DFT results

- dissociation of adsorbed SiH3CH3 into adsorbed CH3 and SiH3 on the Si-terminated NbSi2(10-12) surface: rev-vdW-DF2 C-Si distance in the transition state (breaking bond) 2.25 Å, magnitude of the transition state's imaginary frequency (rigid slab) 348 cm-1, net Bader charge on the adsorbate in the transition state -0.64 e, zero-point correction to the forward barrier -0.05 eV
- the reaction SiCH3* → CH3* + Si* on Si-terminated Mo3Si(110): rev-vdW-DF2 C-Si distance in the transition state (breaking bond) 2.21 Å, magnitude of the transition state's imaginary frequency (rigid slab) 265 cm-1, net Bader charge on the adsorbate in the transition state -0.28 e, zero-point correction to the forward barrier -0.05 eV